Simulation summary

DFT-r2SCAN predicts that Ti<sub>3</sub>Pd<sub>3</sub>GeSi<sub>2</sub> in P-62m, hexagonal has a shear modulus of elasticity of 76.3 GPa, an elastic modulus of 199 GPa, a Poisson ratio (ν) of 0.31, a ρ of 7.24 g/cm^3, a bulk modulus of 170 GPa and a universal elastic anisotropy index of 0.38.